Computed values

C15 NbCo2 | rev-vdW-DF2 | formation energy: -0.18 eV/atom; vs observed: formation enthalpy -13.7 kcal/mol (298 K)